As on Ga's site near the interface of Al2O3 on cation-terminated In0.5Ga0.5As(001), 6.5 Å into the In0.5Ga0.5As from interface 1, the upper cation-terminated (001) face of In0.5Ga0.5As against Al2O3, at a site bonded to 4 As by TASK (remark: one site in one model; the same calculation in HSE06 missed its lab check) -> +1/0 trap level above the In0.5Ga0.5As valence band edge 0.32 eV
the reaction Al(N(CH3)2)3* → Al(N(CH3)2)2* + N(CH3)2* on Al/Ni-terminated NiAl(110) precovered with 1.2 iPr-amd per nm², 1.64 nm² cell, iPr-amd: N,N'-diisopropylacetamidinate by rev-vdW-DF2 (remark: this method missed its lab check on clean surfaces' barriers; any barrier to entering the layer is left out) -> saddle-point energy with respect to the gaseous reactant -0.83 eV
ligand release Al(N(CH3)2)F2* → AlF2* + N(CH3)2* on the Al-terminated D023 ZrAl3(110) slab by rev-vdW-DF2 -> r(Al···N) of the scissile bond in the transition structure 2.94 Å, ν‡ (magnitude of the imaginary frequency, fixed slab) 134 1/cm, net charge on the adsorbate at the saddle point (Bader partitioning) -1.39 e, zero-point energy correction to the forward activation energy -0.04 eV
CuAu-I ordered InGaAs2 (P-4m2, #115), vacancy–Zn complex (V_As–Zn_Ga), In and Ga in alternate (001) planes (the real alloy is mostly random), charge 0, atom: Zn with 3 As at 2.39 to 2.40 Å, part of the defect by HSE06 ΔSCF on r²SCAN geometries (remark: such values missed their lab check, which had only other elements; one k-point can split like atoms by about 0.3 eV) -> Zn 2p XPS chemical shift vs. Zn on the Ga site (q = -1) 0.73 eV
bare Ta(110), surface Ta atom (bonded to 9 Ta, and to N of the adsorbate; 0.1 Å above the adsorbate-free surface's top heavy atom) beside reacted NO (split into N (on Ta) and O (on Ta)), coverage 0.81 per nm² by RPBE ΔSCF on r²SCAN+rVV10 geometries (remark: other products may be lower) -> binding energy of the Ta 4f7/2 photoemission line (zero at the Fermi level, calibrated using one measured line) 22.02 eV, XPS chemical shift of Ta 4f7/2 from the substrate component 0.45 eV
near-interfacial V_O defect with one N atom added, a-SiO2 on a-InGaZnO4, 2.2 Å into the amorphous InGaZnO4 from interface 1 by r2SCAN (remark: one site in one model; a lower structure may be missing; the passivant doesn't stay bonded at the defect; includes a wider rearrangement of the stack; an unsure charge correction; not checked against measurements) -> E_bind of N (isolated-atom reference, positive = stable against loss of the atom), EF at the amorphous InGaZnO4 VBM 5.00 eV, Eb(N) at EF = midgap of a-InGaZnO4 (vs. free N atom, Eb > 0 means bound) 2.74 eV
a Si dangling bond (backed by three Si) near the interface of SiO2 on Si(001) (model 3), 0.8 Å into the Si from interface 2, total charge 0, reaction: Si• + HCl → Si-Cl + H by r²SCAN+rVV10 + transition-state theory with a kT/h prefactor (remark: one path at one site in one model; the released atom ends up bonded, not free; may include a change elsewhere in the stack; not checked against measurements) -> common logarithm of the zero-point-corrected back-reaction rate in s⁻¹ at 125 °C -0.1, common logarithm of the zero-point-corrected back-reaction rate in s⁻¹ at 400 °C 5.5
monoclinic hafnium oxide (P2_1/c, #14), Zr–Ti complex (Zr_Hf–Ti_Hf), charge -1, spin 1/2, about C1 symmetry, nucleus: Hf with 7 O at 2.05 to 2.25 Å, 3.41 Å from the atom with the most spin by HSE06 (remark: hardly checked against measurements for such a metal; the isotropic part lacks core polarization) -> isotropic component of the ¹⁷⁷Hf hyperfine tensor 7.26 MHz, dipolar ¹⁷⁷Hf hyperfine coupling constant T (A∥ = a_iso + 2T) 0.18 MHz
Mg3CdTe4 (P-43m), C on Mg's site, an ordered alloy by r²SCAN+rVV10 with HSE06 band edges (remark: spin-orbit coupling matters here, and is left out; the host's gap may be too narrow) -> (+/2+) double donor level above the valence band 0.52 eV, (+/2+) double donor level below the conduction band 2.23 eV, (0/+) donor level above the valence band 0.99 eV, donor ionization energy (0/+) 1.76 eV
bilayer of α-In2Se3-type Al2Se3 (fourfold side up) on α-In2Se3-type Al2Se3 (fourfold side down) sliding from AbBcA BaCcB to AbBcA CbAaC stacking, sites lettered from the bottom, anions in capitals by rev-vdW-DF2 (remark: not checked against measurements; sensitive to the choice of valence shells) -> Frenkel-Kontorova shear soliton energy 0.743 eV/nm, tensile domain wall energy γDW from the Frenkel-Kontorova model 1.261 eV/nm, width of a tensile domain wall in the Frenkel–Kontorova model 7.59 nm
amorphous In-Ga-Zn oxide (In:Ga:Zn = 1:3:2), O atom (bonded to 2 In, 1 Ga and 1 Zn; to 2 Ga and 1 Zn without the defect; 2.53 Å from the defect) at interstitial H (charge -1; as H on metal; nearest metals Ga at 1.6 Å, Zn at 1.8 Å, Ga at 3.1 Å, In at 3.2 Å and Ga at 3.3 Å) by r2SCAN (remark: such values missed their lab check; a learned potential made the glass; usually not the lowest form at this charge) -> C_Q(¹⁷O) 2.67 MHz, quadrupole asymmetry parameter η 0.30
indium phosphide, P antisite on the In site, charge +1, spin 1/2, about C3v symmetry, nucleus: P with 1 P at 2.28 Å and 3 In at 2.62 to 2.66 Å, 3.98 Å from the atom with the most spin, mean of 3 alike by PBEsol on HSE06 geometries (remark: its structure isn't quite that of the measured centre; the isotropic part lacks core polarization; in a test radical the isotropic part was over 25% off the all-electron value) -> ³¹P isotropic hyperfine interaction a_iso 107 MHz, dipolar ³¹P hyperfine coupling T (A∥ = A_iso + 2T) 19.7 MHz
splitting of surface-bound HI into hydrogen and iodine adatoms on the (111) face of rhodium already carrying 3.0 PF3 per square nanometer, 1.01 nm² cell by harmonic transition-state theory on rev-vdW-DF2 (remark: this method missed its lab check on clean surfaces' barriers; the saddle is mainly another motion than the bond's breaking) -> log₁₀ of the forward rate constant kf (s⁻¹) at 200 °C 12.6, log₁₀ of the forward rate constant kf (s⁻¹) at 300 °C 12.7, log₁₀ of the forward rate constant kf (s⁻¹) at 400 °C 12.8, log10 of the reverse rate constant in s⁻¹ at 300 °C, per site at unit coverages -2.8
reaction Co(iPr-amd)2(g) + 24 N2O(g) → Co(s) + 12 CO2(g) + 4 HCN(g) + 15 H2(g) + 24 N2(g), iPr-amd: N,N'-diisopropylacetamidinate by ωB97M(2) with measured sublimation enthalpies (remark: the same calculation in ωB97M-V missed its lab check) -> reaction enthalpy at 298 K -62.09 eV
gaseous MgBr2, name: magnesium dibromide by binary-encounter-Bethe (BEB) theory on G0W0 levels//ωB97X-D3(BJ) (remark: this method missed its lab check) -> maximum total ionisation cross section by electron impact 11.4 Å²
a-ZrO2 on a-Al2O3, Al atom (bonded to 4 O at 1.74 to 1.81 Å; 2.8 Å from the defect's centre; 1.7 Å into the amorphous Al2O3 from the interface) at an O vacancy (charge 0; 0.9 Å into the amorphous Al2O3 from the interface) in a stack by r²SCAN ΔSCF on HSE06 geometries (remark: atoms' shifts narrowly missed their lab check; one small model of the interface; includes a wider rearrangement of the stack; the frozen core made Al's shifts 12% off in test molecules) -> EB(Al 2p, with defect) − EB(Al 2p, same atom without defect) 0.05 eV
reaction of adsorbed H2O with adsorbed oxygen to form 2 adsorbed OH on Ir(111) carrying 9.7 preadsorbed O atoms per nm², 1.03 nm² cell by harmonic transition-state theory on r²SCAN+rVV10//rev-vdW-DF2 (remark: the same calculation in rev-vdW-DF2 missed its lab check on clean surfaces' barriers; the layer rearranges into a higher form than its reference, and a lower one may exist; the search may have missed a lower arrangement of the layer) -> log10 k_fwd (s⁻¹ per site, unit coverages) at 200 °C 10.4, log10 k_fwd (s⁻¹ per site, unit coverages) at 300 °C 10.7, log10 k_fwd (s⁻¹ per site, unit coverages) at 400 °C 11.0, log10 of the reverse rate constant in s⁻¹ at 300 °C, per site at unit coverages 11.6
SiClF3* dissociation to SiF3* and Cl* on NiSi(010) with mixed Ni/Si termination (indexed with b < a < c) by rev-vdW-DF2 (remark: not checked against measurements) -> ΔE_rxn (species adsorbed separately) -0.97 eV
protolytic elimination of CH4 from SiH(CH3)2(OCH3) + CH3OH to form SiH(CH3)(OCH3)2 in the gas phase by transition-state theory with Eckart tunneling on ωB97M-V//ωB97X-D3(BJ) (remark: this method missed its lab check on rates) -> log10 of the reaction efficiency k/k_coll at 100 °C in the high-pressure limit -27.1, log10 of the reaction efficiency k/k_coll at 200 °C in the high-pressure limit -22.6, log10 of the reaction efficiency k/k_coll at 300 °C in the high-pressure limit -19.7, log10 of the reaction efficiency k/k_coll at 400 °C in the high-pressure limit -17.6
hexagonal lanthanum oxide, N–N complex (N_O–N_O), charge +3, spin 1/2, on the O site with 4 La at a mean 2.39 Å and the O site with 4 La at a mean 2.39 Å, about Ci symmetry, nucleus: La with 6 O at 2.35 to 3.04 Å and 2 N at 2.58 to 2.61 Å, 2.58 Å from the atom with the most spin, mean of 2 alike by HSE06 (remark: the isotropic part lacks core polarization) -> ¹³⁹La A-tensor principal component (smallest in magnitude) -25.2 MHz, ¹³⁹La A-tensor principal component (intermediate in magnitude) -50.0 MHz, lanthanum-139 principal hyperfine constant Azz (largest in magnitude) -52.3 MHz
Cl transfer to the surface (SiHCl3* → SiHCl2* + Cl*) on the Si-terminated TaSi2(10-12) slab with a preadsorbed F layer of 15.7 atoms nm⁻², 1.53 nm² cell by rev-vdW-DF2 (remark: this method missed its lab check on clean surfaces' barriers; the layer has a lower arrangement that the search missed; the surface itself rearranges; counts from the reactant's rearranged layer; the top may be too high, as its layer is in a higher form than the reactant's; the search may have missed a lower arrangement of the layer; may include a further rebuilding of the surface; further bonds break past the saddle) -> saddle-point energy with respect to the gaseous reactant 2.34 eV
clean Mo(110) surface after addition of 7.2 Br/nm², recoil ejection of MoBr2 from the surface, kick along the outward normal to the group MoBr2 as a whole with ligands that it shared with its neighbours, which has 10 Mo-Mo and 4 Br-Mo bonds to the surface and whose Mo lies 2.08 Å below the highest atom, 0.84 nm² cell at 0 K, one trajectory after a recoil of 9.642 eV by r²SCAN molecular dynamics -> largest displacement of any substrate atom when the MoBr2 fragment breaks free of the surface 0.65 Å
a free-standing (001) film of 6 cation layers cut from polar orthorhombic (Pca21) HfO2, polar axis c, 1×2 cell, with 2 × (OH⁻ added on the positive face and H⁺ added on the negative face), doped with 1 Y for Hf and 1 interstitial H per 52 Å² cell, dopants in the middle layers by r²SCAN+rVV10 (remark: not checked against measurements; sensitive to the arrangement of H; the k-mesh can miss a band edge) -> ionization energy of the negative polar surface 7.35 eV, E_vac − E_CBM at the negative polar face 2.80 eV, computed VBM–CBM gap (counting any surface states) 4.55 eV
gas-phase reaction Sn(iPr-amd)2 → Sn(iPr-amd) + iPr-amd, iPr-amd: N,N'-diisopropylacetamidinato by a collision-limit estimate on r²SCAN-D4//PBE0-D3(BJ) (remark: not checked against measurements) -> upper limit of log10 k∞ (k∞ in s⁻¹) at 400 °C 0.4
In-Ga-Zn oxide (amorphous, 3:2:1 metal atomic ratio), O atom (bonded to 3 In and 1 Zn; 3.81 Å from the defect) at an O vacancy with one H 3.5 Å away (charge -1; as H on metal; the missing O was bonded to 1 Ga and 3 Zn; the metals nearest to the vacant site are Zn at 1.5 Å, Ga at 1.7 Å, Zn at 2.0 Å, In at 3.3 Å and Ga at 3.5 Å) by HSE06 on r²SCAN geometries (remark: such values missed their lab check; a learned potential made the glass; metals trap two of the electrons, and in HSE06 such forms are almost never as stable as charge +1) -> C_Q(¹⁷O) 3.58 MHz
TS1, in water, for the OH⁻ anion, accompanied by N(CH3)4⁺, cleaving the Ge-Si bond of GeH(OH)2-SiH3 (SiGe cluster model), 3 further explicit waters, etchant at 1 mol/L, its parts already together, associative path; at this point: Ge-O forms and 2 H transfers by ωB97M-V/SMD//B3LYP-D4 -> Ge-Si Wiberg bond order (bond to the leaving group) 0.94, net atomic charge of the germanium centre from intrinsic atomic orbitals 0.99 e, leaving-silicon IAO charge 0.41 e, Wiberg bond order of the Ge–O bond being formed 0.20
tantalum nitride (Fm-3m, #225), free-standing (111) slab, 1.91 nm thick,, 15 atomic layers, both faces Ta-terminated by PBEsol on rescaled r²SCAN geometries (remark: not checked against measurements) -> E − E_bulk per atom (0 K, μ of excess atoms set to that of metallic Ta) 0.183 eV per atom, 0 K surface excess energy per nominal area with a metallic Ta reservoir for off-stoichiometric atoms 2.65 J m⁻²
Os2Al3 (I4/mmm, #139), free-standing (101) slab, 1.88 nm thick,, 31 atomic layers, both faces Al-terminated and cut 0.59 Å above the next Al layer, 300 K, current along [1-1-1] by r2SCAN (remark: not checked against measurements; magnetic here, unlike the bulk, perhaps spuriously; functionals differ widely on its moments) -> conductance per unit width in the ballistic limit (Fermi energy shifted by -0.2 eV) 6.02 G₀/nm, conductance per unit width in the ballistic limit (Fermi energy shifted by -0.1 eV) 5.69 G₀/nm, conductance per unit width in the ballistic limit (Fermi energy shifted by +0.1 eV) 4.45 G₀/nm, conductance per unit width in the ballistic limit (Fermi energy shifted by +0.2 eV) 4.53 G₀/nm
Cl_O in amorphous In-Zn oxide (In:Zn = 1:2), mean over sites by DD-PBE0 (remark: a learned potential made the glass; not checked against measurements; a lower hop is often missed; one hop doesn't show how mobile it is) -> minimum migration barrier for a single Cl hop in the +1 charge state 1.94 eV
hexagonal germanium dioxide, Ag-on-Ge substitution by DD-RSH-CAM (remark: less sure for a partly filled d or f shell; the host's gap may be too wide) -> acceptor ionization energy (-/0) 4.54 eV, (-/0) acceptor level below the conduction band 3.84 eV, (2-/-) double acceptor level above the valence band 5.69 eV, (2-/-) double acceptor level below the conduction band 2.68 eV, (3-/2-) triple acceptor level above the valence band 6.77 eV, (3-/2-) triple acceptor level below the conduction band 1.60 eV
polar orthorhombic (Pca21) HfO2 with Sc on 6.25% of the cation sites and compensating vacancies on 1.56% of the O sites, (111) film at +1% biaxial strain, one quasi-random Hf30Sc2O63 cell, uniform polarization reversal through the tetragonal structure by LDA (remark: not checked against measurements; the tetragonal structure is distorted) -> polarization switching barrier 57.9 meV per formula unit, energy difference between the reversed and initial states at fixed dopant positions 6.3 meV per formula unit, c-axis spontaneous polarization, half the polarization change on switching 50.9 μC/cm²
IGZO (P2/m, #10), Li–Ga complex (Li_Zn–Ga_Zn), Ga and Zn ordered in rows, charge +1, spin 1/2, about C1 symmetry by r²SCAN on HSE06 geometries -> total spin population on the Ga atoms -0.02 electrons, total spin population on the In atoms 0.00 electrons, total spin population on the Li atoms -0.01 electrons, total spin population on the O atoms 1.01 electrons, total spin population on the Zn atoms 0.01 electrons